DFT results

[r²SCAN] CaZnOS (space group P63mc, No. 186): mh* (ab plane) = 0.77 m0, mh* (∥ c) = 2.7 m0
[r2SCAN+U] SrCaMnGaO5 (space group C2): hole effective mass at 2° from the a* axis = 2.2 m0, hole effective mass at 2 degrees from the crystallographic c direction = 3.8 m0, mh* along b = 3.9 m0
[r²SCAN] YAlO2S (space group P4mm, No. 99): mh* (ab plane) = 0.87 m0, mh* (∥ c) = 35 m0
[r2SCAN+U] FrMgCoF6 (space group Imma, No. 74): effective mass of holes in the a direction = 7.2 m0, mh* along b = 20 m0, mh* (∥ c) = 49 m0
[r2SCAN+rVV10] chalcopyrite AgAlTe2: mh* (ab plane) = 0.70 m0, mh* (∥ c) = 0.42 m0
[r²SCAN] CsBe4(BO3)3 (space group Pnma, No. 62): mh* (∥ c) = 6.1 m0, mh* along b = 11 m0, effective mass of holes in the a direction = 21 m0
[r²SCAN] LiSrAmTeO6 (space group Pc, No. 7): mh* at 25° from [101] = 3.4 m0, mh* at 10° from [10−1] = 7.0 m0, mh* along b = 7.7 m0
[r2SCAN+rVV10] C20H28S4 (space group P-1, No. 2): mh* at 15° from [110] = 0.71 m0, mh* at 9° from [1−10] = 3.6 m0